Simulation summary

cyclo-C(CHCH<sub>3</sub>)CHCHCHCH_ads at the Ni(111) surface
functional: rev-vdW-DF2
nearest-neighbour C_ads–Ni_surf distance: 1.98 Å
maximum C-C bond length within the adsorbate: 1.51 Å

CpH adsorbed on Al/Ni-terminated NiAl(110)
functional: rev-vdW-DF2
nearest-neighbour C_ads–Ni_surf distance: 2.08 Å
nearest-neighbour C_ads–Al_surf distance: 2.50 Å
maximum C-C bond length within the adsorbate: 1.52 Å

SiClOC(CH3)(CHC(CH3)(O)) adsorbed on Ni/Si-terminated NiSi(010) (axes b < a < c)
functional: rev-vdW-DF2
nearest-neighbour C_ads–Ni_surf distance: 2.14 Å
nearest-neighbour C_ads–Si_surf distance: 1.98 Å
nearest-neighbour O_ads–Si_surf distance: 1.71 Å
nearest-neighbour Si_ads–Ni_surf distance: 2.25 Å
nearest-neighbour distance from adsorbate Si to surface Si: 2.39 Å
maximum C-C bond length within the adsorbate: 1.52 Å

CH<sub>3</sub>C(CH<sub>2</sub>)NC(CH<sub>3</sub>)NC(CH<sub>2</sub>)CH<sub>2</sub> on Ni-terminated δ-Ni<sub>2</sub>Si(100), indexed with b < a < c
functional: rev-vdW-DF2
nearest-neighbour C_ads–Ni_surf distance: 2.02 Å
nearest-neighbour N_ads–Si_surf distance: 1.84 Å
nearest-neighbour N_ads–Ni_surf distance: 1.93 Å
maximum C-C bond length within the adsorbate: 1.51 Å
maximum C–N bond distance in the adsorbate: 1.45 Å